DFT results

Within HSE03, a Ti dopant on a Ta site (TiTa) (site 3 of 3) in NbTa5N3 (space group R3, rhombohedral) (1 in 20) is found to have an electronic density of states near the Fermi level (within about 0.4 eV) of 0.359 states/eV per atom.
Within r²SCAN, SnCd4Se2Te3 (space group C2, monoclinic) is found to have a volume per atom of 26.8 Å³/atom.
Within GGA-PBEsol, WTa (110) (space group Fd-3m, cubic) (6.8 Å film) is found to have a WF of 4.83 eV.
A neutral Pt-on-Y antisite in Y2PtN2 (space group I4/mmm) (25-atom cell, from the pure elements) was studied in PET-MAD-S 1.6 (machine-learned potential), where its E_f equals 6.85 eV.
Within r2SCAN+rVV10, the (101) surface of Ti3TaMn2 (space group P4/mmm) (11.3 Å film) (remark: doubtful: it includes the strain energy of another functional's geometry) is found to have an E_surf of 2.18 J/m2.
Within r²SCAN, a neutral Au vacancy (VAu) (6-fold site) in Ga2AgAu7Sb2 (space group I4/mmm, tetragonal) (24-atom cell) is found to have an electronic density of states near the Fermi level (within about 0.4 eV) of 0.403 states/eV per atom.
Within PBEsol+DMFT, a neutral Mo vacancy (VMo) in GaMnMoC (space group P6_3mc, hexagonal) (32-atom cell) is found to have a largest paramagnetic-state d-shell local moment at long times of 1.957 μB and a largest instantaneous d-electron local moment of 2.624 μB.
Within r²SCAN, a neutral C vacancy (VC) (site 3 of 4) in ordered Sn0.125Si0.875C (space group C2, monoclinic) (48-atom cell) (remark: doubtful: the run may have ended in a false, metastable or unconverged electronic or spin state) is found to have a theoretical max. energy gap near EF of 1.260 eV and a theoretical HOMO-LUMO gap of 0.359 eV.
Within PET-OMat-S (machine-learned potential), Zn3Mg3S5Se (space group Cm, monoclinic) is found to have a volume per atom of 22.2 Å³/atom.
A (100) thin film of Hf5C4N (about 11 Å thick ({310} on the underlying cubic axes), with O for the outermost C) was studied in GGA-PBEsol, where its electronic density of states near the Fermi level (within about 0.2 eV) equals 0.234 states/eV per atom.
The (100) surface of TiNi4Cu3 (space group I4/mmm) (3.6 Å film) was studied in HSE, where its electronic density of states near the Fermi level (within about 0.2 eV) equals 0.407 states/eV per atom.
SnGaPdSc3 (space group I4/mmm, tetragonal) was studied in LDA (VWN), where its electronic density of states near the Fermi level (within about 0.4 eV) equals 0.824 states/eV per atom.
Bi4Ni3CoZr4 (space group P-43m, cubic) was studied in GGA-PBEsol, where its bulk modulus B equals 121 GPa.
The (100) surface of BaCo2Si2 (space group I4/mmm) (7.8 Å film) was studied in LDA, where its electronic density of states near the Fermi level (within about 0.2 eV) equals 1.117 states/eV per atom.
RhLaBN (001) (space group P4/nmm, tetragonal) (22.4 Å film) was studied in r2SCAN+SOC, where its electronic density of states near the Fermi level (within about 0.2 eV) equals 0.222 states/eV per atom.
Within AM05, a neutral As vacancy (VAs) (site 1 of 2) in In8N3As5 (space group I-4m2, tetragonal) (32-atom cell, from the pure elements) (remark: doubtful: it includes the strain energy of another functional's geometry) is found to have an E_f of 1.17 eV.
A S dopant on an O site (SO) in OsAcCaO6 (space group P312, trigonal) (1 in 18) was studied in r²SCAN, where its cell length a equals 5.542 Å, its lattice parameter c equals 5.222 Å, its mean distance between the dopant and the closest atom equals 2.330 Å and its per-atom volume change ΔV/V0 equals 1.539 %.
Within DD-r2SCANH, Mg2SrH6 (space group P4/mmm, tetragonal) is found to have a theoretical max. energy gap near EF of 5.013 eV and a theoretical HOMO-LUMO gap of 5.013 eV.
A sheet of TiCl2 (space group R3m) (4 layers) was studied in r2SCAN+D3(BJ) (remark: doubtful), where its conduction band minimum below the vacuum level equals 3.47 eV.
Within HISS, AgIn5 (space group P4/mmm) is found to have a theoretical E_gap of 0.00 eV.
BiSnAg2Au2 (space group I4mm, tetragonal) was studied in SG4, where its electronic density of states near the Fermi level (within about 0.4 eV) equals 0.342 states/eV per atom.
When Si (Fd-3m) is measured, the band gap is 1.12 eV (298 K, undoped). Within HISS, Si (100) (space group P2_1/m, monoclinic) (14.2 Å film, hydrogen-capped) is found to have a theoretical E_gap of 1.82 eV.
Within r2SCAN+rVV10, a Hf dopant on a Zr site (HfZr) in Sn2Ti3Zr3Si (space group P-62m, hexagonal) (1 in 9) is found to have an electronic density of states near the Fermi level (within about 0.4 eV) of 0.564 states/eV per atom.
Within HSE, a neutral Pt vacancy in Ra2ScPtO6 (space group Fm-3m) (40-atom cell, from the pure elements) (remark: doubtful: it includes the strain energy of another functional's geometry) is found to have an E_f of 10.75 eV.
Ag4PtNb (space group P2/m, monoclinic) was studied in r²SCAN, where its ΘD (elastic) equals 178.8 K.
Within HSE, SnAg (110) (space group I4/m, tetragonal) (22.5 Å film) is found to have a theoretical E_gap of 0.00 eV.
Within r²SCAN, a neutral Te vacancy (VTe) in Cr2SnTe4 (space group I4_1/amd, tetragonal) (28-atom cell) is found to have an average outward movement of the atoms coordinating the defect site of 0.046 Å and a largest atomic shift in the host crystal of 0.406 Å.
Within HSE, Al6Zr3HfSc2 (space group Imm2, orthorhombic) is found to have an electronic density of states near the Fermi level (within about 0.4 eV) of 0.577 states/eV per atom.
Within GGA-PBEsol, a Zr dopant on a Ta site (ZrTa) (site 1 of 3) in ordered Ta0.875Nb0.125 (space group I4/mmm, tetragonal) (3.57% Zr) is found to have an electronic density of states near the Fermi level (within about 0.4 eV) of 1.355 states/eV per atom.
CaGeO3 perovskite (100) (space group Pnma, orthorhombic) (8.0 Å film) was studied in HSE, where its theoretical Eg^dir equals 3.577 eV.
The (10-10) surface of TiNb2C (space group P63/mmc) (8.0 Å film) was studied in r²SCAN, where its mean nearest-neighbour (NN) spacing equals 2.281 Å, its slab thickness between the outermost nuclei equals 6.616 Å and its minimum atomic pair distance r_min equals 2.111 Å.
Within GGA-PBEsol, the (100) surface of Cu2SiTe3 (space group Imm2) (6.3 Å film) is found to have an E_surf of 0.34 J/m2.